Calculated properties

tetragonal Mg3TiIr4 (P4/mmm) / DFT (r2SCAN) / mean atoms-in-molecules (AIM) charge on Mg 1.62 e / mean atoms-in-molecules (AIM) charge on Ti 1.62 e / mean atoms-in-molecules (AIM) charge on Ir -1.62 e
Y2Pd2Al (C2/c) / DFT (r2SCAN) / mean atoms-in-molecules (AIM) charge on Y 1.62 e / mean atoms-in-molecules (AIM) charge on Pd -1.86 e / mean atoms-in-molecules (AIM) charge on Al 0.47 e
rhombohedral Ba4Ru3NbO12 (R-3m) / DFT (r2SCAN) / mean atoms-in-molecules (AIM) charge on Ba 1.62 e / mean atoms-in-molecules (AIM) charge on Ru 1.64 e / mean atoms-in-molecules (AIM) charge on Nb 2.77 e / mean atoms-in-molecules (AIM) charge on O -1.18 e
triclinic CuTi(PO4)2 (P1) / r2SCAN+U / mean atoms-in-molecules (AIM) charge on Cu 1.39 e / mean atoms-in-molecules (AIM) charge on Ti 2.48 e / mean atoms-in-molecules (AIM) charge on P 3.90 e / mean atoms-in-molecules (AIM) charge on O -1.46 e
M-HoTaO4 / DFT (r2SCAN) / mean atoms-in-molecules (AIM) charge on Ho 2.27 e / mean atoms-in-molecules (AIM) charge on Ta 2.95 e / mean atoms-in-molecules (AIM) charge on O -1.31 e
CaMn4Al8 (I4/mmm) / DFT (r2SCAN) / mean atoms-in-molecules (AIM) charge on Ca 1.32 e / mean atoms-in-molecules (AIM) charge on Mn -0.84 e / mean atoms-in-molecules (AIM) charge on Al 0.26 e
monoclinic ZrCuZn11 (C2/m) / DFT (r2SCAN) / mean atoms-in-molecules (AIM) charge on Zr 1.46 e / mean atoms-in-molecules (AIM) charge on Cu -0.33 e / mean atoms-in-molecules (AIM) charge on Zn -0.10 e
orthorhombic ScRhGe (Pnma) / DFT (r2SCAN) / mean atoms-in-molecules (AIM) charge on Sc 1.60 e / mean atoms-in-molecules (AIM) charge on Rh -1.11 e / mean atoms-in-molecules (AIM) charge on Ge -0.49 e
orthorhombic Mn3Ge (Pmmn) / DFT (r2SCAN) / mean atoms-in-molecules (AIM) charge on Mn 0.28 e / mean atoms-in-molecules (AIM) charge on Ge -0.85 e
rhombohedral YHf4S8 (R-3m) / DFT (r2SCAN) / mean atoms-in-molecules (AIM) charge on Y 1.95 e / mean atoms-in-molecules (AIM) charge on Hf 2.07 e / mean atoms-in-molecules (AIM) charge on S -1.28 e
monoclinic C10H12O4 (P21/c) / r2SCAN+rVV10 / mean atoms-in-molecules (AIM) charge on C 0.39 e / mean atoms-in-molecules (AIM) charge on H 0.06 e / mean atoms-in-molecules (AIM) charge on O -1.16 e
wurtzite CuI (P63mc) / r2SCAN+rVV10 / mean atoms-in-molecules (AIM) charge on Cu 0.37 e / mean atoms-in-molecules (AIM) charge on I -0.37 e
Ir2FeGa (P4/mmm) / DFT (r2SCAN) / mean atoms-in-molecules (AIM) charge on Ir -0.86 e / mean atoms-in-molecules (AIM) charge on Fe 0.86 e / mean atoms-in-molecules (AIM) charge on Ga 0.85 e
Sr2CaPt9 (R-3m) / DFT (r2SCAN) / mean atoms-in-molecules (AIM) charge on Sr 1.39 e / mean atoms-in-molecules (AIM) charge on Ca 1.50 e / mean atoms-in-molecules (AIM) charge on Pt -0.47 e
monoclinic Na2ClF6 (P21/c) / DFT (r2SCAN) / mean atoms-in-molecules (AIM) charge on Na 0.91 e / mean atoms-in-molecules (AIM) charge on Cl 1.48 e / mean atoms-in-molecules (AIM) charge on F -0.55 e
SrAuIn2 (P21/m) / DFT (r2SCAN) / mean atoms-in-molecules (AIM) charge on Sr 1.38 e / mean atoms-in-molecules (AIM) charge on Au -1.10 e / mean atoms-in-molecules (AIM) charge on In -0.14 e
triclinic C15H10N2O (P-1) / r2SCAN+rVV10 / mean atoms-in-molecules (AIM) charge on C 0.19 e / mean atoms-in-molecules (AIM) charge on H 0.08 e / mean atoms-in-molecules (AIM) charge on O -1.13 e / mean atoms-in-molecules (AIM) charge on N -1.26 e
Ca2CoPoO6 (P21/c) / r2SCAN+U / mean atoms-in-molecules (AIM) charge on Ca 1.61 e / mean atoms-in-molecules (AIM) charge on Co 1.47 e / mean atoms-in-molecules (AIM) charge on Po 2.90 e / mean atoms-in-molecules (AIM) charge on O -1.27 e
La2AgAu2 (P4/mbm) / DFT (r2SCAN) / mean atoms-in-molecules (AIM) charge on La 1.55 e / mean atoms-in-molecules (AIM) charge on Ag -0.56 e / mean atoms-in-molecules (AIM) charge on Au -1.27 e
Sc4Pt2In (P63/mmc) / DFT (r2SCAN) / mean atoms-in-molecules (AIM) charge on Sc 1.52 e / mean atoms-in-molecules (AIM) charge on Pt -2.17 e / mean atoms-in-molecules (AIM) charge on In -1.76 e
monoclinic Hf2Nb4In3C3 (C2/c) / DFT (r2SCAN) / mean atoms-in-molecules (AIM) charge on Hf 1.61 e / mean atoms-in-molecules (AIM) charge on Nb 1.19 e / mean atoms-in-molecules (AIM) charge on In -0.66 e / mean atoms-in-molecules (AIM) charge on C -2.00 e
tetragonal Ca2AgAu7 (P-4m2) / DFT (r2SCAN) / mean atoms-in-molecules (AIM) charge on Ca 1.49 e / mean atoms-in-molecules (AIM) charge on Ag 0.17 e / mean atoms-in-molecules (AIM) charge on Au -0.45 e
monoclinic Ba2PdIrO6 (C2/m) / DFT (r2SCAN) / mean atoms-in-molecules (AIM) charge on Ba 1.64 e / mean atoms-in-molecules (AIM) charge on Pd 1.28 e / mean atoms-in-molecules (AIM) charge on Ir 1.70 e / mean atoms-in-molecules (AIM) charge on O -1.04 e
trigonal BaPdMoO6 (P312) / DFT (r2SCAN) / mean atoms-in-molecules (AIM) charge on Ba 1.72 e / mean atoms-in-molecules (AIM) charge on Pd 1.53 e / mean atoms-in-molecules (AIM) charge on Mo 2.84 e / mean atoms-in-molecules (AIM) charge on O -1.01 e
monoclinic Mo2Br8Cl (C2/m) / r2SCAN+U+rVV10 / mean atoms-in-molecules (AIM) charge on Mo 1.74 e / mean atoms-in-molecules (AIM) charge on Br -0.36 e / mean atoms-in-molecules (AIM) charge on Cl -0.63 e
monoclinic Zr3InN (C2/m) / DFT (r2SCAN) / mean atoms-in-molecules (AIM) charge on Zr 1.07 e / mean atoms-in-molecules (AIM) charge on In -1.21 e / mean atoms-in-molecules (AIM) charge on N -1.99 e
monoclinic K5Pb2S5 (C2/m) / r2SCAN+rVV10 / mean atoms-in-molecules (AIM) charge on K 0.81 e / mean atoms-in-molecules (AIM) charge on Pb 0.90 e / mean atoms-in-molecules (AIM) charge on S -1.17 e
monoclinic CaNiSn2 (P21/m) / DFT (r2SCAN) / mean atoms-in-molecules (AIM) charge on Ca 1.41 e / mean atoms-in-molecules (AIM) charge on Ni -0.68 e / mean atoms-in-molecules (AIM) charge on Sn -0.37 e
orthorhombic Ca3LaGa2 (Pmc21) / DFT (r2SCAN) / mean atoms-in-molecules (AIM) charge on Ca 1.24 e / mean atoms-in-molecules (AIM) charge on La 1.07 e / mean atoms-in-molecules (AIM) charge on Ga -2.40 e
tetragonal Ti3FePt12 (P4/mmm) / DFT (r2SCAN) / mean atoms-in-molecules (AIM) charge on Ti 1.70 e / mean atoms-in-molecules (AIM) charge on Fe 1.03 e / mean atoms-in-molecules (AIM) charge on Pt -0.51 e
orthorhombic GeVO4 (Cmmm) / r2SCAN+U / mean atoms-in-molecules (AIM) charge on Ge 2.57 e / mean atoms-in-molecules (AIM) charge on V 2.27 e / mean atoms-in-molecules (AIM) charge on O -1.21 e
rhombohedral CaIr6Al12 (R-3m) / DFT (r2SCAN) / mean atoms-in-molecules (AIM) charge on Ca 1.44 e / mean atoms-in-molecules (AIM) charge on Ir -3.94 e / mean atoms-in-molecules (AIM) charge on Al 1.85 e